Calculated properties

According to r²SCAN, IrPdTi4 [P4/mmm] has a bare conduction-electron plasma energy E_p of 3.80 eV, an unscreened plasma energy (minimum over polarisation directions) of 2.72 eV, a position of the lowest plasmon resonance of 11.40 eV, a solar absorptance of an opaque sample of 40 %, a luminous transmittance T_lum for a 10 nm thin film of 15 % and a spectral width of the indefinite-permittivity range of 0.00 eV.
According to r²SCAN, P2Sr [P21/m] has an imaginary part of the dielectric constant due to interband transitions at 0.5 eV of 21, an imaginary part of the dielectric constant due to interband transitions at 0.75 eV of 16, an imaginary part of the dielectric constant due to interband transitions at 1 eV of 11, an imaginary part of the dielectric constant due to interband transitions at 1.25 eV of 7.3, an imaginary part of the dielectric constant due to interband transitions at 1.5 eV of 5.3 and an imaginary part of the dielectric constant due to interband transitions at 2 eV of 4.7.
According to r²SCAN, La3Mg2Zn [P4/mmm] has a mean atoms-in-molecules (AIM) charge on La of 0.80 e, a mean atoms-in-molecules (AIM) charge on Mg of -0.55 e and a mean atoms-in-molecules (AIM) charge on Zn of -1.31 e.
According to r²SCAN+SOC, CeCl5Cs [C2/c] has a valence-band spin splitting Δ_v of 0.00 meV, a valence-band linear Rashba/Dresselhaus spin-splitting coefficient of 0.00 eV Å, a spin splitting Δ_CB of 0.00 meV and a SOC-induced spin-splitting parameter α (conduction band) of 0.00 eV Å.
At the r²SCAN level, hillite (Ca2Zn(PO4)2·2H2O) shows a nearest-neighbour H–O distance of 1.00 Å, a nearest-neighbour P–O distance of 1.52 Å, a nearest-neighbour Zn–O distance of 1.99 Å and a nearest-neighbour Ca–O distance of 2.37 Å.
According to r²SCAN, PtSiSm [I41md] has a mean atoms-in-molecules (AIM) charge on Sm of 1.71 e, a mean atoms-in-molecules (AIM) charge on Pt of -1.96 e and a mean atoms-in-molecules (AIM) charge on Si of 0.26 e.
According to r²SCAN+rVV10, CrGeSe3 [R-3] has an electron DOS effective mass of 1.2 m_e, a CB effective density of states at 300 K of 3.2e+19 cm^-3, a spacing of the two lowest conduction bands in the spin channel of the CBM of 0.58 eV, an exchange splitting between the conduction band minima of the two spin channels of 0.13 eV, a m_h* of 2.4 m_e and a hole DOS effective mass of 4.9 m_e.
At the r²SCAN+rVV10 level, AgI2Rb [Cmcm] shows an average atomic basin volume of rubidium from Bader analysis of 30.2 Å^3, an average atomic basin volume of silver from Bader analysis of 25.5 Å^3 and an average atomic basin volume of iodine from Bader analysis of 51.7 Å^3.
At the r²SCAN+rVV10 level, K2SSe2Zr [C2/c] shows a calculated direct band gap of 1.96 eV.
According to r²SCAN, Rb4NpPu3O8 [R-3m] has an electron effective mass of 14.00 m_e.
At the r²SCAN level, Co6MoNb [Pmm2] shows a Nb 4d projected DOS at the Fermi level (states/eV per Nb atom) of 0.40, a Mo 4d projected DOS at the Fermi level (states/eV per Mo atom) of 0.54 and a Co 3d projected DOS at the Fermi level (states/eV per Co atom) of 0.48.
According to r²SCAN, Au5Pd5Pt2 [C2/m] has a mean atoms-in-molecules (AIM) charge on Pd of 0.10 e, a mean atoms-in-molecules (AIM) charge on Pt of -0.11 e and a mean atoms-in-molecules (AIM) charge on Au of -0.05 e.
At the r²SCAN+U level, Ba2CoO4 [P21/c] shows an electron effective mass along b of 3.1 m_e and an effective electron mass in the c direction of 31 m_e.
At the r²SCAN level, Sc4GeBiSe2 [P2/m] shows a bare conduction-electron plasma energy E_p of 3.41 eV, an unscreened plasma energy (minimum over polarisation directions) of 3.14 eV, a position of the lowest plasmon resonance of 16.99 eV, a solar absorptance of an opaque sample of 58 %, a luminous transmittance T_lum for a 10 nm thin film of 33 % and a spectral width of the indefinite-permittivity range of 0.00 eV.
According to r²SCAN, Pd9TaZr2 [P4/mmm] has a formation energy per atom of -0.64 eV per atom.
According to r²SCAN+U+rVV10, Cs3SrCr2Cl9 [C2] has a calculated direct band gap of 0.84 eV.